Calculated properties

MgScZrN3 in No. 63 by AFQMC on cohesion (against r2SCAN) -> ΔE_coh (AFQMC − DFT) 0.00 eV per atom
Ag2MnSe3S in No. 31 by r2SCAN+rVV10 -> D_calc 5.76 g/cc, signed distance to the hull of all other phases (positive above) 30 meV atom⁻¹, cohesive energy E_c 3.35 eV per atom, density of states at the Fermi energy 0.25 per eV per atom
MgCoCuSn in No. 216, double counting: fixed, bands: pbesol, kelvin: 600 by PBEsol+DMFT at 600 K with a fixed double counting -> smaller of the magnetic-ion shares of the valence and conduction band edge states in DMFT, taken as 0 when no gap exists or a wide band sets it 0.00 %
TiMn2 in No. 166 by PBEsol+DMFT at 600 K with a fixed double counting, paramagnetic -> charge gap of the paramagnetic DMFT solution 0.0 eV, effective mass enhancement from dynamical mean-field theory 1.93, γ_DMFT per f.u. 27.8 mJ/(mol K²), highest DMFT-calculated instantaneous local moment along the quantization axis 2.29 μ_B, max. long-lived local moment m_z (DMFT, PM phase) 1.00 μ_B
Cu3NiO4 in No. 123 by r2SCAN+U -> average volume per atom 9.7 Å^3/atom
Mn2CrSbS6 in Cm by r2SCAN+rVV10 -> formation energy from the elements -0.77 eV per atom
Al2RhO5 in No. 2 by DFT-r2SCAN -> average volume per atom 10.3 Å^3/atom
BiInO3 in No. 14 by r2SCAN+rVV10 -> formation energy from the elements -1.60 eV per atom
Y4AuTe3 in Cmmm by r2SCAN+rVV10 -> shear modulus G 31 GPa, Young modulus 79 GPa
Ca2Nd2Sn2O in No. 139 by DFT-PBEsol (remark: 4f moments left out) -> net spin moment 0.00 μB per atom
Fe2CoAl5 in No. 123 by DFT-r2SCAN -> average volume per atom 12.3 Å^3/atom
Mn7As3 in No. 5 by r2SCAN+rVV10 -> average volume per atom 16.4 Å^3/atom
ZrTiVO6 in Pca21 by r2SCAN+U (remark: the magnetic order is undecided) -> maximum local magnetic moment 0.77 μ_B
YSn2TaN4 in No. 1 by r2SCAN+rVV10 -> D_calc 6.70 g/cc, signed distance to the hull of all other phases (positive above) 98 meV atom⁻¹, cohesive energy E_c 5.73 eV per atom, density of states at the Fermi energy 0.17 per eV per atom
GeO in No. 29 by r2SCAN+rVV10 -> theoretical lowest direct bandgap 2.26 eV
MgZr2O2N2(310) surface in No. 216 by DFT-r2SCAN -> γ_surf 1.36 J m⁻²
CuMgMo2N3 in P-3m1 by DFT-r2SCAN -> theoretical electronic band gap 0.00 eV
FeHf2ZrN5 in No. 12 by DFT-r2SCAN -> maximum local magnetic moment 3.25 μ_B, net magnetization 0.00 T, ferromagnetic stabilization energy relative to the lowest competing magnetic order -444 meV per magnetic atom
SnNbO3F in Pna21, (110) surface by DFT-r2SCAN -> γ_surf 0.19 J m⁻²
NbO2 in No. 139 by r2SCANh -> theoretical lowest direct bandgap 1.30 eV, D_calc 5.19 g/cc, signed distance to the hull of all other phases (positive above) 197 meV atom⁻¹ [experiment: NbO2 (I41/a): density 5.9 g/cm³ (X-ray)]
Sc3Pt2In3(20-21) surface in No. 189 by DFT-r2SCAN -> γ_surf 1.27 J m⁻²
LuMgTiH7 in No. 99 by r2SCAN+rVV10 -> average volume per atom 8.1 Å^3/atom
Ti3CrC in No. 5 by DFT-r2SCAN -> D_calc 4.89 g/cc, signed distance to the hull of all other phases (positive above) 57 meV atom⁻¹, cohesive energy E_c 5.42 eV per atom, density of states at the Fermi energy 0.60 per eV per atom
CsTlFeCrVO5(PO4) in No. 12 by r2SCAN+U -> maximum local magnetic moment 3.94 μ_B, net magnetization 0.00 T, ferromagnetic stabilization energy relative to the lowest competing magnetic order -35 meV per magnetic atom